{"compound": "the Σ29 (730)[001] symmetric tilt grain boundary in bcc Ta", "method": "LAK + Landauer transport", "remark": "the same calculation in r2SCAN missed its lab check", "specific resistance [fΩ m²]": 0.879, "mean electron reflection probability [%]": 59.5, "Landauer conductance per area [×10¹⁵ S/m²]": 0.6767}
{"compound": "Si-rich hydrogenated amorphous silicon nitride (a-SiN:H, 13 at.% H, Si52N56H16 supercell)", "system": "reaction Si-N + HF → Si-F + H-N of one molecule with one Si-N bond, for one representative 1.75 Å Si–N bond, attacked Si coordinated by 4 N, leaving N by 3 Si, at 118° and 127° to the breaking bond", "method": "PBE0-D3(BJ) on r²SCAN+rVV10 geometries", "remark": "barely checked against measurements; the glass is a bond-switching model; probably about 0.2 eV too low, to judge by coupled cluster on molecules; the attacked bond doesn't fully break; a higher saddle may lie on the way", "transition-state energy (relative to the free gas and the empty glass) [eV]": 1.09, "activation barrier (from the molecule's lowest state beside the bond) [eV]": 1.65}
{"compound": "methylated amorphous SiO2 with 2.8 × 10¹⁴ Si-CH3/cm² and 1.4 × 10¹⁴ OH/cm² (SiOCH model)", "system": "reaction [C4H10O3P]* + Ru(chd)(CO)3 → [C4H10O3P]Ru(chd)(CO)2* + CO (Ru(chd)(CO)3 = tricarbonyl(1,3-cyclohexadiene)ruthenium) at a full inhibitor layer of butylphosphonic acid (bound by BuPO3H2 + OH* → PC4H10O3* + H2O; 0.7 per nm²), slab cell with a surface area of 1.45 nm²", "method": "HSE06-D3(BJ)//r²SCAN+rVV10", "remark": "not checked against measurements; one patch of a glass that a learned potential made; the slab may have a lower form", "reaction energy (from the separated reactants to the adsorbed products) [eV]": 0.72, "reaction energy (from the separated reactants to the separated products) [eV]": 0.93}
{"compound": "a shorted capacitor of tetragonal (P4mm) KNbO3 (001) between Pd(001) electrodes", "system": "16 cation planes thick, ending in NbO2 below and KO above, fcc Pd strained to fit the film, abrupt single-domain model, polarized toward the top interface", "method": "LDA on r²SCAN+rVV10 geometries", "remark": "not checked against measurements; carriers spilled into the film in r2SCAN+rVV10, so barriers and fields reflect a pinned band edge, not the interface", "out-of-plane electric field in the film (negative if it opposes the polarization) [MV/cm]": 1.6}
{"compound": "a-InGaZnO4", "system": "In atom (bonded to 5 O; 2.76 Å from the defect) at an O vacancy holding one H (charge -1; as H on metal; the missing O was bonded to 2 In and 1 Ga; nearest metals Ga at 2.1 Å, Ga at 2.3 Å, In at 2.6 Å, In at 2.8 Å and In at 3.5 Å)", "method": "r²SCAN", "remark": "such values missed their lab check, which had only other elements; a learned potential made the glass; it may ionize in a larger cell; metals trap two of the electrons, and in HSE06 such forms are almost never as stable as charge +1", "quadrupole coupling C_Q of ¹¹⁵In [MHz]": 303, "field-gradient asymmetry η": 0.54}
{"compound": "a-In-Ga-O (In:Ga = 2:1) containing an H_i defect", "system": "N = 180 atoms, sample 5", "method": "HSE06 (relaxed in HSE06)", "remark": "a learned potential made the glass; not checked against measurements; the RPA puts such levels lower in energy", "transition level below conduction band (+1/-1, between each charge's most stable site, counting only the hydride at -1) [eV]": -1.04, "transition level below conduction band (+1/-1, between each charge's most stable site) [eV]": -0.83}
{"compound": "free pair of neutral iron and platinum atoms", "system": "lowest-energy state found, classical scattering from the repulsive branch, as a function of c.m. collision energy", "method": "scalar-relativistic ωB97M-V", "remark": "not checked against measurements", "momentum-transfer cross section (at 100 eV) [Å²]": 4.16, "momentum-transfer cross section (at 300 eV) [Å²]": 2.71, "momentum-transfer cross section (at 1000 eV) [Å²]": 1.58, "momentum-transfer cross section (at 3000 eV) [Å²]": 0.885}
{"compound": "monoclinic zirconia", "space_group": "P21/c", "system": "vacancy-C pair (Va(O)–C(O)), charge -1, spin 1/2, on the O site with 4 Zr at a mean 2.21 Å and the O site with 3 Zr at a mean 2.09 Å, about C1 symmetry, nucleus: Zr with 6 O at 2.04 to 2.28 Å, with the most spin", "method": "r²SCAN on HSE06 geometries", "remark": "hardly checked against measurements for such a metal; the orbital term is left out, and may be large; the isotropic part lacks core polarization; in a test radical the isotropic part was over 25% off the all-electron value", "axial ⁹¹Zr hyperfine coupling b (A∥ = a + 2b) [MHz]": -14.5}
{"compound": "SiCl2OH on Ru/Si-terminated RuSi(110) (CsCl prototype)", "method": "RPBE//rev-vdW-DF2", "remark": "the same calculation in rev-vdW-DF2 missed its lab check", "formation energy (against H2O(g), SiH4(g), HCl(g) and H2(g)) [eV]": -2.69}
{"compound": "gaseous tris(dimethylamino)(methyl)silane (SiMe(NMe2)3)", "system": "N atom (bonded to 2 C and Si; one of 3 alike), isolated molecule", "method": "RPBE ΔSCF on r²SCAN+rVV10 geometries", "core-level N 1s binding energy (from the vacuum level, calibrated to one measured line) [eV]": 403.56, "core-level N 1s binding-energy shift (relative to N bonded to 3 H in gaseous NH3) [eV]": -1.96}
{"compound": "GeO2 on Ge(110)", "system": "model's 2 Ge atoms bonded to three O and one Ge in the Ge in a stack", "method": "PBEsol on HSE06 geometries", "remark": "atoms' shifts narrowly missed their lab check; one small model of the interface", "mean initial-state Ge 2p binding-energy shift (relative to the mean line inside the Ge) [eV]": 0.03, "lowest initial-state Ge 2p binding-energy shift (relative to the mean line inside the Ge) [eV]": -0.04, "highest initial-state Ge 2p binding-energy shift (relative to the mean line inside the Ge) [eV]": 0.10}
{"compound": "β-Si3N4(0001) with 6.0 NH2 and 6.0 NH per nm²", "system": "band of the less bonded N-H stretch of hydrogen-bonded NH2 bonded to Si (one mode per cell) at the reacting site after the step N-H* + Hf(NMe2)4 → N-Hf(NMe2)3* + HNMe2, 1.5 nm² cell", "method": "GGA-PBEsol", "remark": "not checked against measurements; the product may have lower forms", "infrared intensity (per cell, field normal to the surface) [km/mol]": 24}
{"compound": "an O vacancy near the interface of Al2O3 on Al0.25Ga0.75N(0001)", "system": "4.8 Å into the amorphous Al2O3 from interface 1, the Ga face, (0001), of Al0.25Ga0.75N against Al2O3, at a site bonded to 3 Al", "method": "HSE", "remark": "one site in one model", "net spin moment (charge state 0) [μB]": 0.00, "shortest distance across the vacancy, Al-Al (charge state 0) [Å]": 2.66}
{"compound": "Si(CH3)(N(C(CH3)(NCH3))(CH3))/Ru(0001)", "method": "rev-vdW-DF2", "net Bader charge on the adsorbate [e]": 0.00, "work function change on adsorption (one adsorbate per 1.02 nm²) [eV]": -1.36, "highest harmonic wavenumber of the adsorbate [cm-1]": 3031}
{"compound": "single H2O inserted into amorphous In-Ga-Zn oxide (1:3:6 cation ratio) as an intact molecule or an OH pair", "system": "at a site beside a void where it rests at charge 0 as two hydroxyls, with O bonded to Zn at 2.02 Å, Zn at 2.12 Å, In at 2.28 Å, and O bonded to Zn at 1.97 Å, Ga at 1.99 Å", "method": "DD-PBE0", "remark": "a learned potential made the glass; not checked against measurements, and a related check on crystals missed; one site in one model", "energy as two hydroxyls less that as the whole molecule [eV]": -0.38}
{"compound": "hydrogen occupying interstitial sites at the (101) twin boundary of MnP-structured NiSi", "system": "GB solute coverage = 1.98 atoms nm⁻²", "method": "LAK + Landauer transport", "remark": "the same calculation in r2SCAN missed its lab check on pure metals' clean boundaries; a lower structure may exist; may not be converged", "specific resistance added to the clean boundary's [fΩ m²]": -0.3, "specific resistance [fΩ m²]": 1.46, "mean electron reflection probability [%]": 47.4, "Landauer conductance per area [×10¹⁵ S/m²]": 0.3256}